First-principles data

| formula | case | theory | relative electronic energy of the quartet state (doublet = 0) [eV] |
|---|---|---|---|
| gaseous Ni(OH)(dmap)⁺ | doublet, cation of: (1-dimethylamino-2-propoxo)(hydroxo)nickel | ωB97M-V//ωB97X-D3(BJ) | 0.41 |